Simulation summary

Sn2SbAs [R-3m] by r²SCAN → average volume per atom 26.3 Å3/atom
Ir2Sb5As [C2/m] by r²SCAN → average volume per atom 24.4 Å3/atom
Mg5Sn3(CN2)2N6 [R-3m] by r²SCAN → average volume per atom 11.0 Å3/atom
Rb6ZnTl6Ge6 [R-3] by GGA-PBEsol → average volume per atom 33.0 Å3/atom
DyHS [P-6m2] by r2SCAN+rVV10 → average volume per atom 14.8 Å3/atom
Ba3BN3 [Cmcm] by r²SCAN → average volume per atom 21.0 Å3/atom
La2AsCl2 [R-3m] by vdW-DF3-opt2 → average volume per atom 29.3 Å3/atom
Pt3Te22 [Cm] by r2SCAN+rVV10 → average volume per atom 30.1 Å3/atom
Rb8Ge4Sb4O3S13I4 [P1] by r2SCAN+rVV10 → average volume per atom 30.1 Å3/atom
Te5Se [I4/mmm] by r2SCAN+rVV10 → average volume per atom 30.3 Å3/atom
Sr4Be6AlSi [P-6m2] by r2SCAN+rVV10 → average volume per atom 22.2 Å3/atom
Mn3FeS4 [P-3m1] by r²SCAN → average volume per atom 16.5 Å3/atom